| Crystal | Space group | Functional | Average distance from Al to its 2 nearest neighbors [angstrom] |
|---|---|---|---|
| AlGa₃N₂PSb | Imm2 | r²SCAN | 1.976 |
| Al4GaN3As2 | P1 | HSE | 1.933 |